DFT results

compound	symmetry	method	remark	formation enthalpy [eV/atom]
Mo2Ag2CuAl3	P4mm, #99	BEEF-vdW	-	0.12
CdTiN2	P3m1, #156	hybrid DFT (HSE06)	doubtful: it includes the strain energy of another functional's geometry	-0.62
Nb2Se5	Pmmn, #59	r2SCAN+rVV10	-	-0.55
Ti10Mn8FeRu	I4/mmm, #139	DFT (r2SCAN)	doubtful	-0.22